| compound | system | functional | remark | result |
|---|---|---|---|---|
| V_O + 2 H near the a-La$_2$O$_3$/a-SiO$_2$ interface | 1.8 Å into the amorphous La2O3 from interface 1 | HISS | one site in one model; a metastable level in HSE06; the passivant doesn't stay bonded at the defect; the defect moves or rebonds away from this site; includes a wider rearrangement of the stack; an unsure charge correction; its depth differs with its charge; the same calculation in HSE06 missed its lab check | E$_t$ − E$_v$ (+4/+3), a-La$_2$O$_3$ 4.63 eV |
| aqueous conversion of [WO(C2H4NO2)(OH)2(H2O)] (distorted octahedral, doublet, ligand bound by 1 amine N and 1 carboxyl O) to [WO(C2H4NO2)(OH)2] (square pyramidal, doublet, ligand bound by 1 amine N and 1 carboxyl O) | balanced by liquid water; ligand, in any protonation state: glycinate | ωB97M-V/SMD//B3LYP-D4 with no outer waters | not checked against measurements | ΔG° at 25 °C -3.7 kJ/mol |